At the HSE06 hybrid DFT level, the (11-20) facet of SnTi2N [P6_3/mmc] (7.8 Å slab) shows a work function φ of 3.62 eV. At the r²SCAN+SOC level, silver replacing gold in Au2Pt3 [P-3m1] (site fraction 1/14) shows an electronic DOS in a window of about ±0.4 eV centered on the Fermi energy of 0.815 states/eV per atom. According to HISS, a neutral carbon monovacancy (next to 6 Ti) in CrTi3C4 [R-3m] (32-atom supercell) has an electronic DOS in a window of about ±0.4 eV centered on the Fermi energy of 0.184 states/eV per atom, a spin polarization P close to the Fermi level of 41.48 %, a net spin magnetisation per cell of 9.283 μB and a maximum local spin moment of 2.415 μB. According to MS2, the (0001) facet of magnesium orthovanadate (Mg3V2O8) [R-3m] (4.6 Å slab) has an EA of 3.32 eV. According to r²SCAN+rVV10, the (010) surface of V2TiMoO8 [Cmm2] (9.9 Å film) has a magnetic moment of 0.28 Bohr magnetons per atom. According to PBE0, Ag3Sc3Te4Se2 [C2/m] has a calculated band gap of 1.71 eV. At the HSE06 hybrid DFT level, the (100) facet of Sc3GeN [P4/mbm] (6.1 Å slab) (remark: doubtful: it includes the strain energy of another functional's geometry) shows a surface energy γ of 1.34 J/m². According to r2SCAN meta-GGA, tin replacing zirconium (site 1 of 4) in TiZr4HfN6 [P3m1] (site fraction 1/16) has an electronic DOS in a window of about ±0.4 eV centered on the Fermi energy of 0.350 states/eV per atom. At the DFT-LDA level, the (100) surface of Ca4BiTe2I [I4/mmm] (9.5 Å film) (remark: doubtful: it includes the strain energy of another functional's geometry) shows a surface energy γ of 0.44 J/m². According to SevenNet-l3i5 (machine-learned potential), neutral antisite selenium on the silver sublattice in Sn3CoAg2Se8 [R-3m] (28 atoms per supercell, pure elements as reference) has a defect formation enthalpy ΔH_f of 1.16 eV. At the r2SCAN meta-GGA level, HfYB4 [P-3m1] shows an a-axis lattice constant of 3.200 Å and a unit-cell edge length c of 7.388 Å. According to PET-OMat-S (machine-learned potential), TiWSiC3 [P3m1] has a lowest q = 0 optical phonon frequency ν_opt (minus sign if imaginary) of 76.33 cm⁻¹. At the r²SCAN+D3(BJ) level, Sn3TiS7Se [Pm] shows an atomic volume of 22.6 Å³/atom. According to MGGAC, Al3Pt4La2Si [C222] has an electronic DOS in a window of about ±0.4 eV centered on the Fermi energy of 0.534 states/eV per atom. According to MS2, a neutral niobium monovacancy (site 1 of 2) in body-centered tetragonal niobium dioxide [I4_1/a] (48-atom cell, Nb-rich growth conditions) (remark: doubtful: it includes the strain energy of another functional's geometry) has a defect formation enthalpy ΔH_f of 3.32 eV. According to PBEsol+SOC, CrPdAs [Pnma] has a calculated band gap of 0.00 eV.